First-principles data

bare Co(0001), reaction [C2H5O]* + MoO2Cl2 → Cl* + [C2H5O]MoO2Cl at a full inhibitor layer of ethanol (bound by EtOH → C2H5O* + ½ H2; 5.4 per nm²), 1.47 nm² cell, gas at 10 Pa
functional: transition-state theory on r2SCAN+rVV10
remark: not checked against measurements; from a constrained structure, not a true saddle; the top may be a constrained point on the way into the layer; with estimated vibrations
log10 of the reverse rate constant in s⁻¹ (400 °C): 0.8
log10 of the reaction probability per collision (400 °C): -1.9

C (Fd-3m), Br on C's site
functional: r2SCAN with HSE06 band edges
remark: the host's gap may be too narrow
transition level above valence band (+1/0): 3.04 eV
transition level below conduction band (+1/0): 2.25 eV
transition level above valence band (0/-1): 4.11 eV
transition level below conduction band (0/-1): 1.18 eV

NaBi (P4/mmm), r2SCAN structure
functional: PBEsol + Boltzmann transport with a constant mean free path
remark: not checked against measurements; without dispersion, so weakly bound layers or chains may lie too far apart; the lattice has imaginary phonons at 295 K in one or more functionals
transverse orbital magnetoresistance Δρ/ρ (averaged over three axes, with field times mean free path at 100 T nm): 1.3 %
transverse orbital magnetoresistance Δρ/ρ (averaged over three axes, with field times mean free path at 1000 T nm): 31 %
longitudinal orbital magnetoresistance Δρ/ρ (averaged over three axes, with field times mean free path at 100 T nm): 0.35 %
longitudinal orbital magnetoresistance Δρ/ρ (averaged over three axes, with field times mean free path at 1000 T nm): 6.5 %

gas-phase reaction Ga(iPr-amd)3 → Ga(iPr-amd)2 + iPr-amd, iPr-amd: N,N'-diisopropylacetamidinato
functional: PBE0-D3(BJ)
remark: not checked against measurements
bond dissociation enthalpy at 298 K: 343.8 kJ/mol
reaction entropy at 298 K and 1 bar: 251 J/(mol K)

Si-site C near the boundary between SiO2 and polar-face 4H-SiC, 0.8 Å into the 4H-SiC from interface 1, the Si face, (0001), of 4H-SiC against SiO2, at a site bonded to 3 C + 1 O
functional: HISS
remark: one site in one model; a metastable level in HSE06; includes a wider rearrangement of the stack; its depth differs with its charge; the same calculation in HSE06 missed its lab check
transition level above valence band of 4H-SiC (+2/+1): 1.06 eV
transition level above valence band of 4H-SiC (+1/0): 0.63 eV

gaseous antimony tribromide (SbBr3), Br atom (bonded to Sb; one of 3 alike), single molecule in vacuum
functional: r2SCAN on r2SCAN+rVV10 geometries
Bader charge of Br (ground state): -0.45 e
Bader charge of Br (with the core hole, counting its charge): 0.17 e

SiMe4 adsorbed on TiN(111), with a full layer of O in the places of the next N, coverage 1.08 per nm², intact
functional: r2SCAN+rVV10
remark: not checked against measurements; an idealized termination
adsorption energy (negative if bound): -0.37 eV

gas-phase dissociative ionization e⁻ + P(vinyl) → P⁺ + C2H3 + 2 e⁻
functional: CCSD(T)//ωB97X-D3(BJ)
remark: not checked against measurements
thermochemical threshold energy at 0 K: 14.02 eV